DFT results

Task: estimate the r²SCAN+rVV10 result for Ag3TaS4 (P-43m) (remark: without LO-TO splitting).
Answer: highest optical phonon frequency at Γ 397 1/cm

Task: estimate the r²SCAN+U result for Sr9Ni7O21 (R-3c) (remark: without LO-TO splitting).
Answer: highest optical phonon frequency at Γ 696 1/cm

Task: estimate the r2SCAN meta-GGA result for Eu2H3Br (P-3m1) (remark: without LO-TO splitting).
Answer: highest optical phonon frequency at Γ 1043 1/cm

Task: estimate the r2SCAN meta-GGA result for Gd4Hf3O12 (P-1) (remark: without LO-TO splitting).
Answer: highest optical phonon frequency at Γ 726 1/cm

Task: estimate the r2SCAN meta-GGA result for Ba2ZnIrO6 (Fm-3m) (remark: without LO-TO splitting).
Answer: highest optical phonon frequency at Γ 731 1/cm

Task: estimate the r²SCAN+rVV10 result for Ca3Sb2Te2S4 (R-3m) (remark: without LO-TO splitting).
Answer: highest optical phonon frequency at Γ 317 1/cm

Q: What does r²SCAN+rVV10 give for KGeH (P21/m) (remark: without LO-TO splitting)?
A: The highest optical phonon frequency at Γ is 1759 1/cm.

Q: What does r²SCAN+rVV10 give for Ba2HoInSe5 (Cmc21) (remark: without LO-TO splitting)?
A: The highest optical phonon frequency at Γ is 250 1/cm.

Task: estimate the r²SCAN+rVV10 result for WOF4 (I4) (remark: without LO-TO splitting).
Answer: highest optical phonon frequency at Γ 895 1/cm

Q: What does r²SCAN+U give for Sr2Co2O5 (Cm) (remark: has imaginary modes; without LO-TO splitting)?
A: The highest optical phonon frequency at Γ is 766 1/cm.

Q: What does r²SCAN+U give for Bi6FeNb3O18 (P1) (remark: without LO-TO splitting)?
A: The highest optical phonon frequency at Γ is 875 1/cm.

Task: estimate the r2SCAN meta-GGA result for Ca3UO6 (P21/c) (remark: without LO-TO splitting).
Answer: highest optical phonon frequency at Γ 723 1/cm

Task: estimate the r2SCAN meta-GGA result for FeAs4 (C2/m) (remark: without LO-TO splitting).
Answer: highest optical phonon frequency at Γ 300 1/cm

Task: estimate the r2SCAN meta-GGA result for LuCu2O4 (I41/a) (remark: without LO-TO splitting).
Answer: highest optical phonon frequency at Γ 653 1/cm

Task: estimate the r²SCAN+U+rVV10 result for V(C4O4)F·2H2O (P21/c) (remark: has imaginary modes; without LO-TO splitting).
Answer: highest optical phonon frequency at Γ 3353 1/cm

Task: estimate the r2SCAN meta-GGA result for Sr4N2S (Cmcm) (remark: without LO-TO splitting).
Answer: highest optical phonon frequency at Γ 450 1/cm